When the Zr_La–O_i complex in A-lanthana (charge 0, spin 1/2, about Cs symmetry, nucleus: La with 7 O at 2.37 to 2.72 Å, 2.42 Å from the atom with the most spin) is calculated with r²SCAN on HSE06 geometries (remark: this charge is never the stable one), the local spin population from Voronoi analysis is 0.016 electrons.

We ran PBEsol on HSE06 geometries on the F_O–Ti_Hf complex in ferroelectric orthorhombic hafnia (charge -1, spin 1, on the O site with 3 Hf at a mean 2.10 Å, about C1 symmetry, nucleus: Ti with 6 O at 2.16 to 2.39 Å and 1 F at 2.20 Å, part of the defect and with the most spin) (remark: the electron may be partly the host's own) and found that its local spin population from Voronoi analysis is 1.484 electrons.